Calculated properties

ZrNbCAs (P-3m1), +1.2% biaxial strain in the (10-10) plane by PET-OMAD-S (machine-learned potential) -> volume 15.2 Å³ per atom
NbMnS4 (P2/m) by r2SCAN+D3(BJ) -> net moment 0.62 μB per atom